We ran ωB97X-D3(BJ) on gaseous Cr(CO)5(NCMe) (name: (acetonitrile)pentacarbonylchromium) and found that its charge on the Cr atom from Hirshfeld population analysis (HPA) is 0.20 e, its minimum Hirshfeld charge on a single CO ligand is -0.12 e, its highest net charge on an individual carbonyl ligand from Hirshfeld population analysis is -0.06 e and its Hirshfeld charge on the acetonitrile ligand is 0.17 e.
We ran ωB97X-D3(BJ) on gaseous Cr(CO)5(PF3) (name: pentacarbonyl(trifluorophosphine)chromium) and found that its charge on the Cr atom from Hirshfeld population analysis (HPA) is 0.14 e, its net Hirshfeld charge of each carbonyl (CO) ligand is -0.04 e and its Hirshfeld partial charge on PF₃ is 0.02 e.